First-principles data

Q: What does DFT-PBEsol give for the band of the Si-Cl stretch of Cl bonded to Si (mixed with the skeletal bend at Si bonded to two C, Cl and O; one mode per cell) at the reacting site after the step O-H* + SiMe3Cl → O-SiMe2Cl* + CH4 on α-cristobalite SiO2(101) with 4.9 single silanols per nm² (1.6 nm² cell) (remark: not checked against measurements; the product may have lower forms; rough, from few k-points)?
A: The absolute IR intensity A per cell (E ∥ surface, both directions summed) is 71 km/mol.

Q: What does rev-vdW-DF2 give for the band of the symmetric Ge-H stretch of GeH3 bonded to Si (one mode per cell) at the reacting site after the step GeH4(g) → GeH3* + H* (at the two atoms of one dimer (bare Si and bare Si)) on clean Si(001)-(2×1) surface (2.4 nm² cell) (remark: not checked against measurements; the product may have lower forms)?
A: The per-cell infrared absorption intensity for light polarized normal to the surface is 19 km/mol.